Compound & System & Method & Remark & Zero-point energy of the transition state minus that of the reactant state, with hydrogen [eV] & ΔZPE of the forward barrier for D [eV] & Change in reverse barrier height due to zero-point energy, H case [eV] & Zero-point correction to the reverse barrier with deuterium [eV] & ΔE$_{ZPE}$ (reaction, H) [eV] & ZPE correction to the reaction energy (D) [eV] \\
\hline
near-interface Si dangling bond backed by three O, SiO$_{2}$ on Si(001) & 3.1 Å into the amorphous SiO2 from interface 1, total charge 0, reaction: Si• + H2 → Si-H + H & DFT (r2SCAN) & one path at one site in one model; an end point may not be fully relaxed; the products have a lower arrangement; only H's modes are counted; the same calculation in HSE06 missed its lab check & -0.103 & -0.073 & -0.062 & -0.044 & -0.041 & -0.029 \\